compound & space group & measured & method & theoretical band-gap energy [eV] \\
\hline
CaAl$_{2}$O$_{4}$ & P2$_{1}$/m & - & r2SCANh & 6.6 \\
CaAc$_{2}$Ge$_{2}$ & P4/mbm & - & r2SCAN+rVV10 & 0.0 \\
Zn3Hf2O7 & Cmc21 & - & HSE06 & 4.3 \\
GeV$_{2}$O$_{7}$ & Pa$\bar{3}$ & - & HSE06 & 4.0 \\
La$_{2}$B$_{8}$O$_{15}$ & P2/c & - & HSE06 & 7.1 \\
BaGa$_{4}$O$_{7}$ & Pnma & - & HSE06 & 4.6 \\
Cs$_{4}$BaV$_{6}$O$_{18}$ & R3c & - & r2SCAN+U & 3.5 \\
MgAl$_{2}$O$_{4}$ spinel & Fd$\bar{3}$m & - & DD-r2SCANH & 9.3 \\
Ti$_{2}$V$_{4}$O$_{9}$ & P$\bar{3}$c1 & - & r2SCAN+U & 1.0 \\
CaZn$_{7}$O$_{8}$ & P3m1 & - & HSE06 & 2.8 \\
Rb2SnO2 & P212121 & - & HSE06 & 3.1 \\
Li2ZnGeS4 & I-4, no. 82 & Li2ZnGeS4 (β, monoclinic, Pc): band gap = 3.49 eV & HSE06 & 3.9 \\